DFT results

- Si(100)-(2×1), with one Cl on each dimer atom, etch step (*Si)2(*SiCl)Si• + HBr(g) → (*Si)2(*SiCl)SiBr + H(g) (the dangling bond taking Br from HBr), 1.18 nm² cell: HSE06-D3(BJ)//r²SCAN+rVV10 with a ωB97M-V cluster correction (remark: r2SCAN+rVV10 missed its lab check on barriers; semilocal DFT tends to lower or remove radicals' barriers) intrinsic barrier from the adsorbed state 0.81 eV, ΔETS (relative to the separated reactants) 0.52 eV, ETS − E_products(ads) 0.30 eV, effective barrier including desorption, defined as the largest rise from any state to a later state 0.81 eV
- SiO2(101) (α-cristobalite) with a surface hydroxyl density of 4.9 nm⁻² in the form of single silanols, etch step (*O)2SiF2 + CF2(g) → (*O)SiF2-CF2-*O (CF2 inserting into the Si-O back bond; once the site has reacted with 1 HF), 1.63 nm² supercell: HSE06-D3(BJ)//r²SCAN+rVV10 (remark: r2SCAN+rVV10 missed its lab check on barriers) intrinsic barrier from the adsorbed state 0.65 eV, ΔETS (relative to the separated reactants) 0.27 eV, transition-state energy relative to the final state, ETS − EFS 1.24 eV
- clean Si(001)-(2×1) surface, εxx = εyy = +1.5%, reaction Ge (second layer) + Si (top layer) → Ge (top layer) + Si (second layer) (direct exchange between the top two layers; the two bonded atoms swap places directly, with no adatom or vacancy to help), 2.44 nm² supercell: RPBE//r²SCAN+rVV10 (remark: not checked against measurements; a bare dimer is flat rather than buckled in some state; a higher saddle may lie on the way; on this stretched face a flat dimer may be lower) Ea 1.68 eV, reverse barrier height Eb,rev 2.05 eV